Simulation summary

With RPBE at r²SCAN's lattice, we obtain for K on Sn's site next to interstitial H in α-SnO (P4/nmm) (charge 0, C1 but nearly Cs symmetry) (remark: the structure may be metastable in r2SCAN) a bond length r(H–O) in the defect centre of 0.988 Å.